First-principles data

## NiAg [P4/mmm]
PW91 results
remark: doubtful
density of states within about 0.4 eV of the Fermi energy: 1.132 states/eV per atom
spin polarization P close to the Fermi level: -44.90 %

## TiHf<sub>4</sub>N<sub>5</sub> [R-3m]
LDA results
density of states within about 0.4 eV of the Fermi energy: 0.332 states/eV per atom

## B2 CoGa [Pm-3m]
PBE results
density of states within about 0.4 eV of the Fermi energy: 0.596 states/eV per atom

## PdFe [R-3m], Cr<sub>Fe</sub> center, 1 out of 16
PBE results
density of states within about 0.4 eV of the Fermi energy: 1.055 states/eV per atom
spin polarization P close to the Fermi level: -51.93 %
total magnetization of the cell: 51.29 Bohr magnetons
highest spin moment of any atom: 2.947 Bohr magnetons

## Hf4N3 [I4/mmm]
LAK results
density of states within about 0.4 eV of the Fermi energy: 0.397 states/eV per atom

## purple plague (AuAl2) [Fm-3m]
PBEsol results
density of states within about 0.4 eV of the Fermi energy: 0.294 states/eV per atom

## AlCoNbTa [F-43m], Mn<sub>Nb</sub> center, 1 out of 8
PBEsol results
density of states within about 0.4 eV of the Fermi energy: 1.202 states/eV per atom
spin polarization P close to the Fermi level: -15.48 %
total magnetization of the cell: 8.727 Bohr magnetons
highest spin moment of any atom: 0.764 Bohr magnetons

## Al<sub>4</sub>N<sub>3</sub>P [P3m1]
PBE+D3 results
density of states within about 0.4 eV of the Fermi energy: 0.070 states/eV per atom

## Co<sub>3</sub>Hf<sub>3</sub>Ge<sub>2</sub>Si [P-6]
PBE results
density of states within about 0.4 eV of the Fermi energy: 0.601 states/eV per atom
spin polarization P close to the Fermi level: 4.37 %

## FePt2Ni [P4/mmm]
LDA results
density of states within about 0.4 eV of the Fermi energy: 1.285 states/eV per atom
spin polarization P close to the Fermi level: -22.88 %
highest spin moment of any atom: 2.847 Bohr magnetons

## VNbTa<sub>2</sub>Ti<sub>2</sub>Si<sub>12</sub> [C2]
PBE results
density of states within about 0.4 eV of the Fermi energy: 0.294 states/eV per atom

## trigonal WVS2Te2 [P3m1], I_Te (next to 3 V), 1 out of 8
PBE+D3(BJ) results
remark: doubtful
density of states within about 0.4 eV of the Fermi energy: 0.344 states/eV per atom
spin polarization P close to the Fermi level: -21.62 %